Simulation summary

WC run on BaInP, (100) film, ~8 Å thick, indexed on the ordered crystal's axes, outermost Ba replaced by Sr (remark: doubtful) finished: work function = 3.34 eV
HSE06 run on In6Sn (R-3), (11-20) surface, 14.0 Å film finished: work function = 3.92 eV
r²SCAN+SOC run on rhombohedral HfS2Sn (11-20) surface (R-3m), slab thickness = 13.9 Å finished: work function = 4.27 eV
rVV10 run on monoclinic Hf2S4Te2Zr (C2/m), sheet, 2 monolayers finished: work function = 5.15 eV
rev-vdW-DF2 run on Sc3Ir2Ga4, (001) film, about 14 Å thick (on the ordered crystal's own axes), with Zn for the outermost Ga finished: work function = 4.09 eV
LDA run on rhombohedral CrInO2 (11-20) surface (R-3m), slab thickness = 6.0 Å finished: work function = 4.19 eV
GAM run on CaLaSi2 (Cmcm), (001) surface, 9.8 Å film finished: work function = 3.63 eV
PBEsol run on tetragonal CuNiSi2Y (100) surface (I-4m2), slab thickness = 11.8 Å finished: work function = 4.31 eV